crystal  symmetry  case  functional  remark  result  experimental value
LaInF6  Fm-3m  neutral La-on-In antisite, 32-atom cell  DFT-LDA  -  calculated maximum bandgap in the neighbourhood of the Fermi energy 5.941 eV; calculated occupied-unoccupied gap 5.941 eV  -
Fr₂NaTlF₆  Fm-3m  neutral V_Tl, periodic cell with 40 atoms  DFT (PBEsol)  -  calculated maximum bandgap in the neighbourhood of the Fermi energy 3.692 eV  -
ordered In₀.₆₂₅Ga₀.₃₇₅Se  P3m1  Al_In (site 5 of 5), 1 in every 15 substituted  RS-DDH  -  calculated maximum bandgap in the neighbourhood of the Fermi energy 1.311 eV; calculated occupied-unoccupied gap 1.311 eV  -
Cd₃Zn₃S₄Se₂  P-4m2  neutral Cd_Zn (next to 2 S and 2 Se), periodic cell with 24 atoms  DFT (PBEsol)  -  calculated maximum bandgap in the neighbourhood of the Fermi energy 1.064 eV; calculated occupied-unoccupied gap 1.064 eV  -
IrBiSe  P213  Sn substituting for Bi, 1 in 8  HSE06 hybrid DFT  -  calculated maximum bandgap in the neighbourhood of the Fermi energy 1.070 eV; calculated occupied-unoccupied gap 0.000 eV  -
HgTeSe₂  C2/m  neutral Hg_Te, periodic cell with 36 atoms  HSE06+D3(BJ)  -  calculated maximum bandgap in the neighbourhood of the Fermi energy 0.921 eV; calculated occupied-unoccupied gap 0.921 eV  -
MgZn₂WO₆  R3  -  RS-DDH  -  calculated maximum bandgap in the neighbourhood of the Fermi energy 4.667 eV; calculated occupied-unoccupied gap 4.667 eV  -
Hf₃SiO₈  P-43m  Bi_Si, 1 in every 4 substituted  HISS  -  calculated maximum bandgap in the neighbourhood of the Fermi energy 2.521 eV; calculated occupied-unoccupied gap 1.676 eV; total spin magnetic moment of the cell 1 Bohr magnetons; largest atomic spin magnetic moment 0.195 Bohr magnetons  -
KGeH₃  Pmn2₁  neutral V_Ge, periodic cell with 40 atoms  DFT-LDA  -  calculated maximum bandgap in the neighbourhood of the Fermi energy 2.012 eV; calculated occupied-unoccupied gap 2.012 eV  -
SrBi₂O₆  P-31m  Ge_Bi, 1 in every 6 substituted  HSE06 hybrid DFT  doubtful: the run may have ended in a false, metastable or unconverged electronic or spin state  calculated maximum bandgap in the neighbourhood of the Fermi energy 1.603 eV; calculated occupied-unoccupied gap 0.693 eV  undoped SrBi2O6 (P-31m): optical gap = 2.0 eV (diffuse reflectance)
BeZn3Se4  I-42m  Ga substituting for Be, 1 in 4  HSE06 hybrid DFT  -  calculated maximum bandgap in the neighbourhood of the Fermi energy 2.269 eV; calculated occupied-unoccupied gap 0.000 eV  -
Cu2CdSiS4  Pmn21  Bi substituting for S (site 1 of 3), 1 in 16  r2SCAN+D4  -  calculated maximum bandgap in the neighbourhood of the Fermi energy 0.501 eV; calculated occupied-unoccupied gap 0.209 eV  undoped Cu2CdSiS4 (orthorhombic, Pmn21): band gap = 2.45 eV